Calculated properties

formula & space group & theory & mean atomic volume [A^3/atom] \\
\hline
La$_2$YAl$_2$ & No. 127 & DFT (r2SCAN) & 30.4 \\